Computed values

Calculations on the (100) surface of Ba2CuO3 (Immm) (3.8 Å film) with r2SCAN+rVV10 (remark: doubtful) yield a workfunction of 1.62 eV.
Calculations on a thin (0001)-oriented layer of Ag3MgZn3 (about 9 Å thick, orientation given in the ordered crystal's axes, with copper in place of the outermost silver) with PBEsol yield a workfunction of 4.41 eV.
With PBEsol, we obtain for the (11-20) surface of YZrPSe (R3m) (3.8 Å film) a workfunction of 3.79 eV.
Calculations on the (110) facet of MnRhSb (F-43m, no. 216) (10.6 Å thin film) with r2SCAN yield a workfunction of 4.41 eV.